Computed values

crystal	space group	method	result
C16H20O	P2_1, monoclinic	r2SCAN+rVV10 shifted to the HSE06 gap	E_onset (direct absorption, α = 1/μm) 5.29 eV; calculated absorption onset relative to the band gap 0.34 eV; E_onset (direct absorption, α = 10/μm) 5.29 eV; α_direct at λ = 589 nm 0.00 per μm; ideal solar cell efficiency for a 0.5 μm thick absorber with direct absorption only 0.0 %
U2Co2In	P4/mbm	r²SCAN	total DOS at the Fermi energy calculated with SOC 1.36 per eV per atom